DFT results

At the r²SCAN level, neutral interstitial carbon (C_i) in RhZn2Ga in P63/mmc (32-atom supercell) shows a largest displacement of a host atom of 2.371 angstrom.
According to PET-OMAD-S (machine-learned potential), a neutral indium monovacancy (V_In) in Mg6In2N in Fm-3m (72-atom supercell, referenced to the pure elements) has a formation energy E_f of 0.87 eV.
According to LDA, a (10-10)-oriented surface of Ti3MoAl2 in P-3m1 (thickness t = 15.4 Å) (remark: doubtful: it includes the strain energy of another functional's geometry) has an E_surf of 2.52 J/m².
According to MEAM (force field), a (11-20)-oriented surface of MnFeCoNi in P3m1 (thickness t = 6.1 Å) has an E_surf of 1.97 J/m².
According to r2SCAN+D3(BJ), a neutral indium monovacancy (V_In) in YInSe3 in P3m1 (35-atom supercell) (remark: doubtful) has a calculated widest DOS gap near the Fermi level EF of 1.292 eV.
According to LDA, a gallium substitutional on tin (Ga_Sn) in MgAg2SnTe4 in I-4 (sublattice concentration 1/5) (remark: doubtful: it includes the strain energy of another functional's geometry) has a substitutional energy of -0.28 eV.
According to r²SCAN, HfTi3Au4 in Fmm2 has a density of states within about 0.4 eV of the Fermi energy of 0.706 states/eV per atom, a spin polarization ratio near the Fermi energy of 21.43 %, a Voigt–Reuss–Hill shear modulus of 51.35 GPa, a Young's modulus E in the Hill approximation of 137.8 GPa, a maximum local spin moment of 1.090 μB and an energy of mixing ΔE_mix (reference states: TiAu and HfAu, both in space group Pmma) of -14.17 meV atom⁻¹.
At the PBEsol level, a zinc substitutional on bismuth (Zn_Bi) in BiFeO3 (bismuth ferrite) in R-3 (sublattice concentration 1/8) shows a net magnetic moment of the simulation cell (spin only) of 1 μB and a maximum local spin moment of 3.677 μB.
At the HSE06 level, Cd substituting for Cu in Cu3N in Pm-3m (1 in 24) shows a calculated E_gap (HOMO-LUMO) of 0.000 eV.
At the PBEsol+SOC level, the (0001) surface of UPt3 in P63/mmc (7.4 Å film) (remark: doubtful) shows a net magnetic moment μ of 0.30 μB/atom.
According to PBEsol, the (010) surface of Ca3Ga2Ge2 in Immm (4.4 Å film) has an E_surf of 0.97 J/m².
At the PBEsol level, a neutral indium monovacancy (V_In) (10-fold site) in Ba4SrIn6 in P-6m2 (33-atom supercell) shows a density of states within about 0.4 eV of the Fermi energy of 0.714 states/eV per atom.